{"compound": "Cu2CdSnTe2S2", "space_group": "Fmm2", "method": "PBE+D3", "remark": "doubtful: it includes the strain energy of another functional's geometry", "mixing energy relative to Cu₂CdSnTe₄ and Cu₂CdSnS₄ in the I-42m structure [meV/atom]": 39.66}